When the gas-phase oxidative addition CoH(PF3)3 + SiH2Cl2 → CoH(SiH2Cl)Cl(PF3)3 is calculated with ωB97X-D3(BJ), the Hirshfeld charge on the Co in the first reactant is -0.18 e, the Si-Cl distance (reacting bond in the second reactant) is 2.04 Å, the Si-Cl Mayer bond order (reacting bond in the second reactant) is 1.18 and the Hirshfeld charge on the Si in the second reactant is 0.35 e.
We ran ωB97X-D3(BJ) on the gas-phase oxidative addition CoCl2 + H2O → CoH(OH)Cl2 and found that its Hirshfeld charge on the Co in the first reactant is 0.44 e, its O-H distance (reacting bond in the second reactant) is 0.96 Å, its O-H Mayer bond order (reacting bond in the second reactant) is 1.00 and its Hirshfeld charge on the O in the second reactant is -0.33 e.